* AuP2SbSe6 (space group C2): r2SCAN+D3(BJ) formation enthalpy -0.1 eV atom⁻¹